DFT results

- Rb₃NpO₄(OH)₂·3H₂O in C2/c, #15: DFT (r2SCAN) electric field gradient Vzz at Np -67.8 ×10²¹ V/m², Np quadrupolar asymmetry parameter ηQ 0.37
- IrAsTe₄ in P2/m, #10: r2SCAN+rVV10 electric field gradient Vzz at As 5.52 ×10²¹ V/m², As quadrupolar asymmetry parameter ηQ 0.98, unsigned quadrupole coupling constant (QCC) of As 41.5 MHz, highest As NQR frequency 23.8 MHz
- Ag₄Ca₃ in R-3, #148: DFT (r2SCAN) electric field gradient Vzz at Ca -0.85 ×10²¹ V/m², Ca quadrupolar asymmetry parameter ηQ 0.62, unsigned quadrupole coupling constant (QCC) of Ca 0.835 MHz, highest Ca NQR frequency 0.172 MHz
- ZnRh₅Mg₂As₂ in P4/mbm, #127: DFT (r2SCAN) electric field gradient Vzz at Mg 0.75 ×10²¹ V/m², Mg quadrupolar asymmetry parameter ηQ 0.06, unsigned quadrupole coupling constant (QCC) of Mg 3.60 MHz, highest Mg NQR frequency 1.08 MHz, electric field gradient Vzz at Zn -0.75 ×10²¹ V/m², Zn quadrupolar asymmetry parameter ηQ 0.00
- Ag₄Pd₂Ca₃ in C2/m, #12: DFT (r2SCAN) electric field gradient Vzz at Pd -6.69 ×10²¹ V/m², Pd quadrupolar asymmetry parameter ηQ 0.90, unsigned quadrupole coupling constant (QCC) of Pd 107 MHz, highest Pd NQR frequency 28.7 MHz
- Sr₄SbAsI₂ in P2/m, #10: r2SCAN+rVV10 electric field gradient Vzz at Sb 5.31 ×10²¹ V/m², Sb quadrupolar asymmetry parameter ηQ 0.58, unsigned quadrupole coupling constant (QCC) of Sb 69.8 MHz, highest Sb NQR frequency 19.8 MHz, electric field gradient Vzz at As 3.83 ×10²¹ V/m², As quadrupolar asymmetry parameter ηQ 0.54
- Ac₃ONSe₂ in C2/m, #12: r2SCAN+rVV10 electric field gradient Vzz at O -1.28 ×10²¹ V/m², O quadrupolar asymmetry parameter ηQ 0.38, unsigned quadrupole coupling constant (QCC) of O 0.793 MHz, highest O NQR frequency 0.232 MHz, electric field gradient Vzz at N -1.01 ×10²¹ V/m², N quadrupolar asymmetry parameter ηQ 0.14
- ZnRh₉Mg₂ in P4/mmm, #123: DFT (r2SCAN) electric field gradient Vzz at Mg 0.00 ×10²¹ V/m², electric field gradient Vzz at Zn -0.18 ×10²¹ V/m², Zn quadrupolar asymmetry parameter ηQ 0.00, unsigned quadrupole coupling constant (QCC) of Zn 0.524 MHz, highest Zn NQR frequency 0.157 MHz
- Zr₃Sc in P6₃/mmc, #194: DFT (r2SCAN) electric field gradient Vzz at Sc 1.78 ×10²¹ V/m², Sc quadrupolar asymmetry parameter ηQ 0.00, unsigned quadrupole coupling constant (QCC) of Sc 9.49 MHz, highest Sc NQR frequency 2.03 MHz, electric field gradient Vzz at Zr 5.51 ×10²¹ V/m², Zr quadrupolar asymmetry parameter ηQ 0.44
- PuP₂O₆F₂ in C2/m, #12: r2SCAN+rVV10 electric field gradient Vzz at P 5.75 ×10²¹ V/m², P quadrupolar asymmetry parameter ηQ 0.02, electric field gradient Vzz at F 17.2 ×10²¹ V/m², F quadrupolar asymmetry parameter ηQ 0.03
- ZnPdBa₄ in C2/c, #15: DFT (r2SCAN) electric field gradient Vzz at Pd 3.84 ×10²¹ V/m², Pd quadrupolar asymmetry parameter ηQ 0.52, unsigned quadrupole coupling constant (QCC) of Pd 61.2 MHz, highest Pd NQR frequency 17.5 MHz, electric field gradient Vzz at Zn 2.02 ×10²¹ V/m², Zn quadrupolar asymmetry parameter ηQ 0.71
- LuTlSe₂ in R-3m, #166: r2SCAN+rVV10 electric field gradient Vzz at Tl -7.01 ×10²¹ V/m², Tl quadrupolar asymmetry parameter ηQ 0.00, electric field gradient Vzz at Lu 1.13 ×10²¹ V/m², Lu quadrupolar asymmetry parameter ηQ 0.00, unsigned quadrupole coupling constant (QCC) of Lu 95.2 MHz, highest Lu NQR frequency 20.4 MHz
- Al₂CeLaO₆ in R32, #155: r2SCAN+U electric field gradient Vzz at La 2.86 ×10²¹ V/m², La quadrupolar asymmetry parameter ηQ 0.86, unsigned quadrupole coupling constant (QCC) of La 14.2 MHz, highest La NQR frequency 2.81 MHz, electric field gradient Vzz at Al 0.063 ×10²¹ V/m², Al quadrupolar asymmetry parameter ηQ 0.31
- Bi₂In₆Ag in P2₁/c, #14: r2SCAN+rVV10 electric field gradient Vzz at Ag 2.09 ×10²¹ V/m², Ag quadrupolar asymmetry parameter ηQ 0.38, electric field gradient Vzz at Bi 17.7 ×10²¹ V/m², Bi quadrupolar asymmetry parameter ηQ 0.72, unsigned quadrupole coupling constant (QCC) of Bi 180 MHz, highest Bi NQR frequency 28.7 MHz
- KAs₄O₆N₃ in P6/mmm, #191: DFT (r2SCAN) electric field gradient Vzz at K 0.94 ×10²¹ V/m², K quadrupolar asymmetry parameter ηQ 0.00, unsigned quadrupole coupling constant (QCC) of K 1.36 MHz, highest K NQR frequency 0.682 MHz, electric field gradient Vzz at As -26.1 ×10²¹ V/m², As quadrupolar asymmetry parameter ηQ 0.00
- PdGe₄ in P4/nbm, #125: r2SCAN+rVV10 electric field gradient Vzz at Pd -0.59 ×10²¹ V/m², Pd quadrupolar asymmetry parameter ηQ 0.00, unsigned quadrupole coupling constant (QCC) of Pd 9.43 MHz, highest Pd NQR frequency 2.83 MHz, electric field gradient Vzz at Ge 6.97 ×10²¹ V/m², Ge quadrupolar asymmetry parameter ηQ 0.14
- MnB₂ (manganese diboride) in Pmmn, #59: DFT (r2SCAN) electric field gradient Vzz at Mn -4.49 ×10²¹ V/m², Mn quadrupolar asymmetry parameter ηQ 0.11, unsigned quadrupole coupling constant (QCC) of Mn 35.8 MHz, highest Mn NQR frequency 10.7 MHz, electric field gradient Vzz at B -0.60 ×10²¹ V/m², B quadrupolar asymmetry parameter ηQ 0.18
- CaY3Si8 in P-4m2: DFT (r2SCAN) electric field gradient Vzz at Ca -0.31 ×10²¹ V/m², Ca quadrupolar asymmetry parameter ηQ 0.00, unsigned quadrupole coupling constant (QCC) of Ca 0.303 MHz, highest Ca NQR frequency 0.065 MHz
- MnPd3Al2 in P4/mmm: DFT (r2SCAN) electric field gradient Vzz at Mn -1.28 ×10²¹ V/m², Mn quadrupolar asymmetry parameter ηQ 0.00, unsigned quadrupole coupling constant (QCC) of Mn 10.2 MHz, highest Mn NQR frequency 3.05 MHz, electric field gradient Vzz at Al -0.01 ×10²¹ V/m²
- SrNb2O6 in P63/mcm: DFT (r2SCAN) electric field gradient Vzz at Sr -3.09 ×10²¹ V/m², Sr quadrupolar asymmetry parameter ηQ 0.00, unsigned quadrupole coupling constant (QCC) of Sr 22.8 MHz, highest Sr NQR frequency 3.80 MHz, electric field gradient Vzz at Nb 0.37 ×10²¹ V/m², Nb quadrupolar asymmetry parameter ηQ 0.00
- La3Ag9Zn2 in Immm: DFT (r2SCAN) electric field gradient Vzz at Zn 3.25 ×10²¹ V/m², Zn quadrupolar asymmetry parameter ηQ 0.46, unsigned quadrupole coupling constant (QCC) of Zn 9.58 MHz, highest Zn NQR frequency 2.77 MHz
- C₄H₁₀N₄O₂ in C2/c, #15: r2SCAN+rVV10 electric field gradient Vzz at O -21.9 ×10²¹ V/m², O quadrupolar asymmetry parameter ηQ 0.51, unsigned quadrupole coupling constant (QCC) of O 13.6 MHz, highest O NQR frequency 3.89 MHz
- Ti₄C₂SbSe in P-6m2, #187: DFT (r2SCAN) electric field gradient Vzz at Se 5.18 ×10²¹ V/m², Se quadrupolar asymmetry parameter ηQ 0.00
- Pd₂NiRb₂O₆ in C2/m, #12: r2SCAN+U electric field gradient Vzz at Rb -12.3 ×10²¹ V/m², Rb quadrupolar asymmetry parameter ηQ 0.05, unsigned quadrupole coupling constant (QCC) of Rb 39.7 MHz, highest Rb NQR frequency 19.9 MHz, electric field gradient Vzz at Ni 0.92 ×10²¹ V/m², Ni quadrupolar asymmetry parameter ηQ 0.50
- Ta₆LiO₁₅ in Pmc2₁, #26: DFT (r2SCAN) electric field gradient Vzz at Li 0.18 ×10²¹ V/m², Li quadrupolar asymmetry parameter ηQ 0.73, unsigned quadrupole coupling constant (QCC) of Li 0.173 MHz, highest Li NQR frequency 0.094 MHz
- Ag6Al in C2/m: DFT (r2SCAN) electric field gradient Vzz at Al 0.43 ×10²¹ V/m², Al quadrupolar asymmetry parameter ηQ 0.62, unsigned quadrupole coupling constant (QCC) of Al 1.53 MHz, highest Al NQR frequency 0.430 MHz
- Zr₂LaLiN₄ in Cmcm, #63: DFT (r2SCAN) electric field gradient Vzz at Li -0.027 ×10²¹ V/m², Li quadrupolar asymmetry parameter ηQ 0.45, unsigned quadrupole coupling constant (QCC) of Li 0.026 MHz, highest Li NQR frequency 0.013 MHz, electric field gradient Vzz at La 7.93 ×10²¹ V/m², La quadrupolar asymmetry parameter ηQ 0.94
- Co₂N (dicobalt nitride) in Pbcn, #60: DFT (r2SCAN) electric field gradient Vzz at Co 4.48 ×10²¹ V/m², Co quadrupolar asymmetry parameter ηQ 0.66, unsigned quadrupole coupling constant (QCC) of Co 45.5 MHz, highest Co NQR frequency 9.30 MHz, electric field gradient Vzz at N -0.58 ×10²¹ V/m², N quadrupolar asymmetry parameter ηQ 0.49
- Al₉PdBa in P6₃/mmc, #194: DFT (r2SCAN) electric field gradient Vzz at Ba -1.42 ×10²¹ V/m², Ba quadrupolar asymmetry parameter ηQ 0.00, unsigned quadrupole coupling constant (QCC) of Ba 8.09 MHz, highest Ba NQR frequency 4.05 MHz, electric field gradient Vzz at Pd -0.46 ×10²¹ V/m², Pd quadrupolar asymmetry parameter ηQ 0.00
- AlRu₃Sc₃Ge₂ in P-62m, #189: DFT (r2SCAN) electric field gradient Vzz at Sc -2.19 ×10²¹ V/m², Sc quadrupolar asymmetry parameter ηQ 0.62, unsigned quadrupole coupling constant (QCC) of Sc 11.7 MHz, highest Sc NQR frequency 2.40 MHz, electric field gradient Vzz at Ru 6.01 ×10²¹ V/m², Ru quadrupolar asymmetry parameter ηQ 0.06
- SnYLa₂ in P4/mmm, #123: DFT (r2SCAN) electric field gradient Vzz at Sn -1.62 ×10²¹ V/m², Sn quadrupolar asymmetry parameter ηQ 0.00
- AlInHf₄C₂ in P-6m2, #187: DFT (r2SCAN) electric field gradient Vzz at In -25.8 ×10²¹ V/m², In quadrupolar asymmetry parameter ηQ 0.00, unsigned quadrupole coupling constant (QCC) of In 482 MHz, highest In NQR frequency 80.3 MHz, electric field gradient Vzz at Al -5.23 ×10²¹ V/m², Al quadrupolar asymmetry parameter ηQ 0.00